Simulation summary

HSE06+D3(BJ) predicts that an atomically thin sheet of PoBiBr (P3m1) (1-layer-thick film) has a calculated lowest direct bandgap of 1.992 eV.